* CoNiAl2 (Pmc21), (010) surface, 14.8 Å film: DFT-r2SCAN work function 4.4 eV